Computed values

crystal, space group, case, theory, result
Hg2Zn2Te3S, C2, -, HSE06, calculated minimum direct energy gap 0.99 eV
ScInN2, Pmc21, -, r2SCAN, Debye sound velocity 3.39 km/s; maximum sound velocity over all directions 6.66 km/s; minimum sound velocity over all directions 2.59 km/s; polycrystalline acoustic impedance 32.8 MRayl; amorphous limit of the lattice thermal conductivity at 300 K from the Cahill model 0.97 W/m·K
CsErSe2, R-3m, -, a thermal average over PBEsol's bands (fitted to HSE06's), hole conductivity effective mass (HSE06 bands) 0.707 m0
Mn5O8, C2/m, (100)-oriented surface, r2SCAN, VBM depth below vacuum 4.36 eV
CuSc5Se4, I4/m, -, r2SCAN, shear modulus 51 GPa; elastic modulus 126 GPa
Ta2W5, R-3m, -, "the bands' velocities (r2SCAN, with PBEsol's spin-orbit correction)", "ħω_p (r2SCAN, incl. any SOC correction) 5.82 eV"
Mg2Rh3Al, Cmmm, -, r2SCAN, total magnetic moment per atom 0.00 Bohr magnetons per atom
SrCaSi4, I-4m2, -, r2SCAN, total magnetic moment per atom 0.00 Bohr magnetons per atom
LaIrGe3, I4mm, -, "the Boltzmann equation for a metal (r2SCAN, scaled by Ziman's formula, with PBEsol's spin-orbit correction)", "r2SCAN Ziman electron-phonon resistivity at 77 K, SOC-corrected where applicable 4.68 μΩ-cm"
MgTeO4, P21/c, -, r2SCAN, total magnetic moment per atom 0.00 Bohr magnetons per atom
NbW3Mo2, Imma, -, r2SCAN, total magnetic moment per atom 0.00 Bohr magnetons per atom
Zr3Ir, I-42m, (001)-oriented surface, r2SCAN, surface energy γ 1.80 J m-2
VW2Mo2, C2/m, -, r2SCAN, volumetric mass density 13.29 g/cc; E_hull (compound itself excluded from the hull) 19 meV atom⁻¹; atomization energy per atom 6.44 eV/atom; N(EF) 0.43 per eV per atom
CsCuSe2, Pmmm, (010)-oriented surface, r2SCAN, surface energy γ 0.23 J m-2
CaLaFeSbO6, P21, -, "r2SCAN+U, with HSE06's ε∞", maximum phonon frequency ω_max at Γ (with NAC) 740 cm⁻¹
Mn2GaGe, P21, -, r2SCAN, shear modulus 41 GPa; elastic modulus 105 GPa
SrHg2Se2S, Cmc21, -, r2SCAN+rVV10, E_f -0.91 eV/atom
BaBS3, P21/c, -, r2SCAN, E_f -1.29 eV/atom
CuGeAsTe, Pmn21, temperature: 300, HSE06, "relative contribution of four-phonon processes to the scattering of heat-carrying modes at 300 K, from the Boltzmann transport equation with HSE06 12.3 %; MFP below which phonons contribute 50% of κ_lat at 300 K (HSE06, BTE) 104.0 nm"
Ta4Nb4W, I4/mmm, spin-orbit: if heavy, "Ziman's formula (on r2SCAN's electron-phonon coupling, with PBEsol's spin-orbit correction)", "relative increase in electron-phonon resistivity with temperature at 300 K in r²SCAN (spin-orbit correction included, if any) 0.355 % per K"
CaB2C6, Fmm2, -, G0W0@r2SCAN, calculated minimum direct band gap (G0W0+SOC) 1.04 eV; calculated difference between the direct and fundamental band gaps (G0W0+SOC) 0.00 eV
Ni4BeZn3, P4/mmm, "(104)-oriented surface, non-spin-polarized", r2SCAN, E_vac − EF 4.91 eV
indium titanate, Pnma, -, HSE06, calculated minimum direct energy gap 3.71 eV
cadmium indium sulfide, Fd-3m, -, "HSE06, with r2SCAN's spin-orbit correction", calculated photodiode band gap 2.29 eV